First-principles data

compound & space group & case & functional & remark & result \\
\hline
BaMnAlF₇ & C2/c & 300 K & r2SCAN+U & - & median phonon mean free path for heat conduction 7.5 nm; median group speed of heat-conducting phonon modes 2.2 km/s; median relaxation time of heat-carrying phonons 3.3 ps \\
CuInSiTe₄ & I-4 & p-type carriers & r2SCAN + spin-orbit coupling & The undoped crystal's own electrons and holes change the coefficient by 10 μV/K or more up to 10¹⁸ per cm³ at 900 K, and the second set's often at heavier doping and lower temperature too. Those values hang on the gap, and on giving electrons and holes the same relaxation time. r2SCAN usually makes a gap too narrow. HSE06 gives these bands a gap of 1.51 eV & Seebeck coefficient (1e+18 cm⁻³ doping, 300 K) 360 uV/K; Seebeck coefficient (1e+19 cm⁻³ doping, 300 K) 190 uV/K; Seebeck coefficient (1e+20 cm⁻³ doping, 300 K) 111 uV/K; Seebeck coefficient (1e+21 cm⁻³ doping, 300 K) 60 uV/K \\